DFT results

A substitutional tellurium impurity at the selenium site (TeSe) (site 6 of 6) in TiMo₂Se₆ [P3m1] (on 1 of 24 sublattice sites) was studied in PET-OMat-S (machine-learned potential) (remark: doubtful: it includes the strain energy of another functional's geometry), where its substitution energy equals 0.56 eV.

Within GAM, a substitutional copper impurity at the zinc site (CuZn) in a sheet of SnZnS₂ (on 1 of 8 sublattice sites) (remark: doubtful: it includes the strain energy of another functional's geometry) is found to have a substitution energy of 1.39 eV.

A substitutional indium impurity at the cadmium site (InCd) in CdHgS₂ [I-42d] (on 1 of 8 sublattice sites) was studied in DFT-PBEsol, where its substitution energy equals 0.36 eV.

Zn substituting for Au in antiperovskite Rb3AuO [Pm-3m] (1 in 7) was studied in r2SCAN+D3(BJ)-ATM (remark: doubtful: it includes the strain energy of another functional's geometry), where its substitution energy equals 1.73 eV.

A substitutional strontium impurity at the barium site (SrBa) in BaUO₄ (barium uranate) [Pbcm] (on 1 of 4 sublattice sites) was studied in DFT-r2SCAN, where its substitution energy equals 0.11 eV.

Ca substituting for Ti in TiCu2Al [Fm-3m] (1 in 8) was studied in r2SCAN+SOC, where its substitution energy equals 0.80 eV.

Within r2SCAN+SOC, a substitutional hafnium impurity at the titanium site (HfTi) in TiRuSi [Pnma] (on 1 of 8 sublattice sites) is found to have a substitution energy of -0.20 eV.

Within vdW-DF3-opt2, a substitutional gold impurity at the palladium site (AuPd) (site 1 of 4) in Hf₂Pd₉Sn [P4/mmm] (on 1 of 18 sublattice sites) (remark: doubtful: it includes the strain energy of another functional's geometry) is found to have a substitution energy of 0.78 eV.

A substitutional mercury impurity at the gallium site (HgGa) in Cr₃GaN [R-3m] (on 1 of 7 sublattice sites) was studied in DFT-HSE06, where its substitution energy equals 1.46 eV.

A substitutional antimony impurity at the arsenic site (SbAs) in Rb₂GeAs₂ [Ibam] (on 1 of 12 sublattice sites) was studied in PET-OMat-S (machine-learned potential), where its substitution energy equals 0.29 eV.

Within DFT-PBEsol, a substitutional rhodium impurity at the iridium site (RhIr) in Zr₅Ir₃ [P6₃/mcm] (on 1 of 12 sublattice sites) is found to have a substitution energy of 0.32 eV.

A substitutional hafnium impurity at the niobium site (HfNb) in TaNb₂Mo₅ [I4/mmm] (on 1 of 8 sublattice sites) was studied in DFT-PBEsol, where its substitution energy equals 0.23 eV.

A substitutional sulfur impurity at the selenium site (SSe) (3-fold site) in Sb₈Se₃ [C2/m] (on 1 of 9 sublattice sites) was studied in MS-PBEl (remark: doubtful: it includes the strain energy of another functional's geometry), where its substitution energy equals 0.22 eV.

Within DFT-HSE06, a substitutional sulfur impurity at the tellurium site (STe) (site 3 of 8) in MgCd₇Te₈ [Cm] (on 1 of 24 sublattice sites) (remark: doubtful: it includes the strain energy of another functional's geometry) is found to have a substitution energy of -0.15 eV.

A substitutional cadmium impurity at the magnesium site (CdMg) (next to 4 Ir and 10 Mg) in Mg₆Ir₂Ag [P-3m1] (on 1 of 24 sublattice sites) was studied in DFT-HSE06, where its substitution energy equals 0.15 eV.

A substitutional lead impurity at the silver site (PbAg) (5-fold site) in Ag₂HPO₄ (silver hydrogen phosphate) [P3₁12] (on 1 of 6 sublattice sites) was studied in DFT-PBEsol, where its substitution energy equals -0.98 eV.

A substitutional indium impurity at the aluminum site (InAl) (next to 12 Ti) in Ti₈Al₃ [C2/m] (on 1 of 9 sublattice sites) was studied in SevenNet-l3i5 (machine-learned potential), where its substitution energy equals 0.39 eV.

Within DFT (LDA), Pt substituting for Os in NpOs2Si2 [I4/mmm] (1 in 10) (remark: doubtful: it includes the strain energy of another functional's geometry) is found to have a substitution energy of -0.98 eV.

Within TM, Te substituting for Se in LaPd4Se2 [P42/mnm] (1 in 8) (remark: doubtful: it includes the strain energy of another functional's geometry) is found to have a substitution energy of 0.01 eV.

A substitutional hafnium impurity at the zirconium site (HfZr) (site 1 of 2) in MgZr₆Sn [P-6m2] (on 1 of 18 sublattice sites) was studied in N12 (remark: doubtful: it includes the strain energy of another functional's geometry), where its substitution energy equals 0.16 eV.

Cl substituting for F (site 3 of 3) in Ge2ZrF8 [C2/m] (1 in 32) was studied in r2SCAN+rVV10 (remark: doubtful: the cells may differ in a second way, such as a distortion that only some of them made, so their differences needn't come from the stated change), where its substitution energy equals 1.94 eV.

A substitutional antimony impurity at the selenium site (SbSe) (next to 3 Mg and 1 Zn) in MgZn₅S₄Se₂ [P3m1] (on 1 of 6 sublattice sites) was studied in DFT-r2SCAN, where its substitution energy equals 3.66 eV.

Within r2SCAN+rVV10, a substitutional tin impurity at the zinc site (SnZn) in monoclinic zinc tungstate (on 1 of 4 sublattice sites) is found to have a substitution energy of 1.98 eV.

Within PET-OMAD-S (machine-learned potential), a substitutional tin impurity at the aluminum site (SnAl) in YAlN₂ [P-4m2] (on 1 of 8 sublattice sites) is found to have a substitution energy of 2.40 eV.